crystal; symmetry; case; theory; remark; result
triclinic CaPb3Ga4O10; P1, No. 1; -; r²SCAN; -; static dielectric constant 46.7
monoclinic KRbLaYTe4; P2/m, No. 10; +0.8% (001) biaxial strain; r2SCAN+SOC; -; volume 39.1 Å³ per atom
rhombohedral CdAlSbSe; R3m, No. 160; -; GGA-PBEsol; -; electron effective mass 0.07 electron masses
orthorhombic Nb8In; Fmmm, No. 69; -; GGA-PBEsol; without LO-TO splitting; highest zone-center phonon 224 cm⁻¹
rhombohedral ordered GeS0.5Te0.5; R-3m, No. 166; -; PET-OMAD-S (machine-learned potential); -; volume 22.2 Å³ per atom
trigonal TeP2O6F2; P-3, No. 147; +0.5% (0001) biaxial strain; r2SCAN+D3(BJ); -; "energy relative to the unstrained cell 0.107 meV/atom; mean in-plane stress, positive in tension 0.240 GPa"
TiNb2Pt; P42/mmc; -; PET-OMat-S (machine-learned potential); -; "shear modulus (Hill average) 78.49 GPa; Young's modulus (Hill average) 205.7 GPa; elastic constant C11 324.8 GPa; elastic constant C12 119.6 GPa; elastic constant C13 104.5 GPa; elastic constant C33 323.2 GPa"
rhombohedral Ag2CaGeCl6; R3, No. 146; -; MACE-MPA-0 (machine-learned potential); -; volume 26.1 Å³ per atom